Computed values

## InN2Sc (R-3m), +2% biaxial strain in the (10-10) plane, other dimensions held
MACE-MPA-0 (machine-learned potential) results
remark: without LO-TO splitting
top optical phonon: 474 cm⁻¹